Simulation summary

Sc$_{2}$RhGa$_{3}$ in P6$_{3}$/mmc, (10-10) surface, t$_{film}$ = 4.5 Å / DFT-r2SCAN / surface energy: 1.37 J/m2
Co$_{4}$Ga$_{3}$Sn in R-3m / DFT-PBEsol / density of states within about 0.4 eV of the Fermi level: 0.580 states/eV per atom / spin polarisation near the Fermi level: 10.48 % / largest spin moment on one atom: 0.595 μB